Simulation summary

Calculations on the As_Ga-O_As associate in GaAs (charge 0, spin 1/2, about C3v symmetry, nucleus: O with 3 Ga at 1.98 Å, part of the defect, 3.11 Å from the atom with the most spin) with r2SCAN on HSE06 geometries (remark: this charge is never the stable one; the cell is far too small for this state) yield a quadrupole coupling eQVzz/h of ¹⁷O of 7.89 MHz and a net spin on the atom (in its Voronoi cell) of 0.039 electrons. Calculations on the V_Si-H_i associate in alpha-quartz SiO2 [#154] (net spin moment: 2 μB for charge +1, 1 μB for charge 0) with HISS (remark: one vibration describes it poorly; such values missed their lab check) yield a Huang Rhys factor (charge +1, from the geometry of charge 0) of 49, an effective phonon energy (charge +1, along the +1/0 configuration coordinate) of 54 meV, a Huang Rhys factor (charge 0, from the geometry of charge +1) of 67, an effective phonon energy (charge 0, along the +1/0 configuration coordinate) of 62 meV and an emission width at 0 K (electron capture at charge +1) of 0.52 eV. Calculations on a surface Zn atom (bonded to 4 O, and to Ti of the adsorbate; 1.4 Å below the adsorbate-free surface's top heavy atom) beside the adsorbed product of the step Ti(OiPr)4 → Ti(OiPr)3* + OiPr* on bare wurtzite ZnO(10-10) (coverage 0.75 per nm²) with r2SCAN ΔSCF on r2SCAN+rVV10 geometries (remark: its lab check passed, but had no case like this; the product may have lower forms) yield a core-level Zn 2p3/2 binding-energy shift (relative to the substrate's own line) of 0.70 eV, an initial-state part of the Zn 2p3/2 shift (relative to the substrate's own line) of 0.99 eV and a final-state (screening) part of the Zn 2p3/2 shift (relative to the substrate's own line) of -0.29 eV. With ωB97X-D3(BJ), we obtain for the reactant complex of the gas-phase abstraction Ti(CH3)2Cp2 + CH3 → Ti(CH2)(CH3)Cp2 + CH4 (doublet) an entropy at 298 K and 1 bar relative to the separated reactants of -94.8 J/(mol K), a total Hirshfeld charge on the first reactant's atoms of -0.02 e and a net spin population on the first reactant's atoms of 0.03. With HSE06-D3(BJ)//r2SCAN+rVV10, we obtain for the reaction Si2H6(g) + Cl* → SiH3* + SiH3Cl(g) (exchange with a surface group; the two bonds swap partners) at a surface Ge atom on chlorine-passivated germanium (001) surface with 2×1 periodicity (surface supercell of 2.56 nm²) (remark: not checked against measurements) an activation barrier (from the adsorbed state) of 1.92 eV, a transition-state energy (relative to the separated reactants) of 1.62 eV, a reverse barrier (from the adsorbed products) of 2.59 eV and an overall barrier (largest rise from any state to a later one, desorption included) of 1.92 eV. With r2SCAN meta-GGA, we obtain for In-core undissociated 60° dislocation with O on the P site, in InP [#216] (Burgers vector 1/2⟨110⟩, line along ⟨110⟩, glide plane (111), core structure: glide set, with a 5/7 ring and a single period, one defect per 16.7 Å of line) a distance from O to its nearest atom (in the bulk, charge +1) of 2.35 Å and a Löwdin charge of O (in the bulk, charge +1) of -0.72 e. With HSE06 ΔSCF on r2SCAN+rVV10 geometries, we obtain for a surface Hf atom (bonded to 6 O, and to Cl of the adsorbate; 1.3 Å below the adsorbate-free surface's top heavy atom; one of 3 alike) beside reacted SiMe2Cl2 (split into C2H6ClSi (on Hf and O) and Cl (on Hf)) on pristine monoclinic HfO2(-111) (θ = 0.76 nm⁻²) (remark: its lab check passed, but had no case like this; its calibration, in a metal, may not carry over; other products may be lower; less sure for a transition metal in a compound) a core-level Hf 4f7/2 binding energy (from the vacuum level of the adsorbate-free surface, calibrated to one measured line) of 21.68 eV. With ωB97M-V/SMD//B3LYP-D4, we obtain for the intermediate in the aqueous cleavage of the Si-O bond of Si(OSiH3)(OH)2-OSiH3 (a cluster model of SiO2) by F⁻ (4 further explicit waters, etchant at 1 mol/L, associative path; at this point: adduct) a Si-O Wiberg bond order (bond to the leaving group) of 0.54, an intrinsic atomic orbital charge on the central Si of 1.89 e, an intrinsic atomic orbital charge on the leaving O of -1.02 e and a Si-F Wiberg bond order (new bond) of 0.45. With HSE06 ΔSCF, we obtain for a Ga atom (bonded to 1 H at 1.86 Å and 4 N at 1.97 to 2.02 Å; bonded to the added H; 5.8 Å into the Al0.25Ga0.75N from the interface at the metal face (0001) of Al0.25Ga0.75N) at interstitial H (charge -1; 5.1 Å into the Al0.25Ga0.75N from the interface at the metal face (0001) of Al0.25Ga0.75N) in a stack of Si3N4/Al0.25Ga0.75N stack with interfaces on the polar Al0.25Ga0.75N faces (remark: atoms' shifts narrowly missed their lab check; one small model of the interface) a core-level Ga 2p binding-energy shift (relative to the same atom without the defect) of -0.71 eV. Calculations on the Al_Hf-Ta_Hf associate in HfZrO4 [#7] (polar orthorhombic phase, Hf and Zr in alternate (001) planes, charge -1, spin 1/2, about C1 symmetry, nucleus: O with 1 Ta at 2.04 Å, 1 Zr at 2.12 Å and 1 Hf at 2.16 Å, 2.04 Å from the atom with the most spin) with r2SCAN on HSE06 geometries yield a quadrupole coupling eQVzz/h of ¹⁷O of 2.35 MHz and a net spin on the atom (in its Voronoi cell) of 0.040 electrons. With DFT (PBEsol), we obtain for a single tantalum adatom on copper (100) subjected to 3% in-plane biaxial compression (remark: not checked against measurements; functionals disagree on its spin) a hopping diffusion barrier in the easiest direction of 0.775 eV and a barrier for exchange with a surface atom of 0.671 eV. Calculations on an O vacancy (charge +1) in a-In–Ga–Zn–O with cation ratio In:Ga:Zn = 1:4:1 with r2SCAN meta-GGA (remark: not checked against measurements; a learned potential made the glass; such forms are almost never the stable ones; some sites may ionize in a larger cell) yield a standard deviation of the whole ESR pattern from In, Ga and H hyperfine splittings (mean over 32 sites) of 159.9 mT, a standard deviation of the whole ESR pattern from In, Ga and H hyperfine splittings (lowest of 32 sites) of 34.6 mT, a standard deviation of the whole ESR pattern from In, Ga and H hyperfine splittings (highest of 32 sites) of 851.9 mT and a scatter (1σ) of the standard deviation of the whole ESR pattern from In, Ga and H hyperfine splittings (over 32 sites) of 183.4 mT.